Within MS2, lead monoxide (space group P6_3mc) (remark: doubtful: it includes the strain energy of another functional's geometry) is found to have an E − E(Cmce) of 172.0 meV per atom.